First-principles data

formula, system, functional, remark, result
"GaN:As (P63mc, [As] = 1.2×10²¹ cm⁻³, 2.78% of N sites)", "periodically repeated neutral dopants, lattice constants fixed at the undoped r2SCAN values, no SOC", r2SCAN, not checked against measurements; the valence band edge is ill-defined, calculated mean energy of the impurity band in the gap (above the valence band edge) 0.25 eV; calculated bottom of the impurity band in the gap (above the valence band edge) 0.04 eV; calculated top of the impurity band in the gap (above the valence band edge) 0.54 eV; filling of the impurity band in the gap 100 %; share on As of the impurity band in the gap 22 %; share on As's neighbors of the impurity band in the gap 16 %
"GaN:Cl (P63mc, [Cl] = 2.7×10²¹ cm⁻³, 6.25% of N sites)", "periodically repeated neutral dopants, lattice constants fixed at the undoped r2SCAN values, no SOC", LAK on r2SCAN geometries, not checked against measurements; the structure may be peculiar to so small a cell, calculated mean energy of the impurity band in the gap (above the valence band edge) 2.57 eV; calculated bottom of the impurity band in the gap (above the valence band edge) 1.74 eV; calculated top of the impurity band in the gap (above the valence band edge) 2.90 eV; filling of the impurity band in the gap 100 %; share on Cl of the impurity band in the gap 1 %; share on Cl's neighbors of the impurity band in the gap 45 %
InP (F-43m) with Sn on 6.25% of the P sites (1.2×10²¹ cm⁻³), "periodic array of neutral dopants, at the undoped r2SCAN+rVV10 lattice, no spin-orbit coupling", LAK on r2SCAN geometries, not checked against measurements; its carriers are neither clearly free nor bound; the valence band edge is ill-defined, calculated mean energy of the impurity band in the gap (above the valence band edge) 0.18 eV; calculated bottom of the impurity band in the gap (above the valence band edge) -0.09 eV; calculated top of the impurity band in the gap (above the valence band edge) 0.48 eV; filling of the impurity band in the gap 76 %; share on Sn of the impurity band in the gap 27 %; share on Sn's neighbors of the impurity band in the gap 22 %
ZnO (P63mc) with Bi on 2.78% of the Zn sites (1.2×10²¹ cm⁻³), "periodic array of neutral dopants, at the undoped r2SCAN lattice, no spin-orbit coupling", HSE06 on r2SCAN geometries, not checked against measurements, calculated mean energy of the impurity band in the gap (above the valence band edge) 0.39 eV; calculated bottom of the impurity band in the gap (above the valence band edge) 0.14 eV; calculated top of the impurity band in the gap (above the valence band edge) 0.43 eV; filling of the impurity band in the gap 100 %; share on Bi of the impurity band in the gap 21 %; share on Bi's neighbors of the impurity band in the gap 58 %
rutile GeO2 (P42/mnm) with Ti on 6.25% of the Ge sites (2.2×10²¹ cm⁻³), "periodic array of neutral dopants, at the undoped r2SCAN lattice, no spin-orbit coupling", LAK on r2SCAN geometries, not checked against measurements, calculated mean energy of the impurity band in the gap (above the valence band edge) 2.93 eV; calculated bottom of the impurity band in the gap (above the valence band edge) 2.85 eV; calculated top of the impurity band in the gap (above the valence band edge) 2.98 eV; filling of the impurity band in the gap 0.0 %; share on Ti of the impurity band in the gap 86 %; share on Ti's neighbors of the impurity band in the gap 2 %
4H polytype of SiC (P6₃mc) with sulfur substituted for 2.78% of its silicon atoms (1.3×10²¹ dopants per cm³), "neutral dopants in a periodic supercell, hexagonal site with 4 C neighbours, lattice fixed at the undoped host's r2SCAN values, site symmetry m, without spin-orbit coupling", r2SCAN, "not checked against measurements; another form is close in energy, and other methods may prefer it", calculated mean energy of the impurity band in the gap (above the valence band edge) 1.18 eV; calculated bottom of the impurity band in the gap (above the valence band edge) 0.92 eV; calculated top of the impurity band in the gap (above the valence band edge) 1.36 eV; filling of the impurity band in the gap 100 %; share on S of the impurity band in the gap 24 %; share on S's neighbors of the impurity band in the gap 40 %
In-site-doped In2O3 (Ia-3) with [Bi]/([Bi] + [In]) = 3.12% (9.5×10²⁰ cm⁻³), "dopants: neutral and periodic, site neighbors: 6 O, lattice: undoped r2SCAN, site symmetry: -3, SOC: off", HSE06 on r2SCAN geometries, "not checked against measurements; another form is close in energy, and other methods may prefer it", calculated mean energy of the impurity band in the gap (above the valence band edge) 1.23 eV; calculated bottom of the impurity band in the gap (above the valence band edge) 1.04 eV; calculated top of the impurity band in the gap (above the valence band edge) 1.24 eV; filling of the impurity band in the gap 100 %; share on Bi of the impurity band in the gap 27 %; share on Bi's neighbors of the impurity band in the gap 59 %
GaP (space group F-43m) doped with 7.7×10²⁰ cm⁻³ C occupying 3.12% of the Ga sublattice, "periodically repeated neutral dopants, lattice constants fixed at the undoped r2SCAN values, no SOC", r2SCAN, not checked against measurements, calculated mean energy of the impurity band in the gap (above the valence band edge) 1.39 eV; calculated bottom of the impurity band in the gap (above the valence band edge) 0.92 eV; calculated top of the impurity band in the gap (above the valence band edge) 1.52 eV; filling of the impurity band in the gap 50 %; share on C of the impurity band in the gap 18 %; share on C's neighbors of the impurity band in the gap 32 %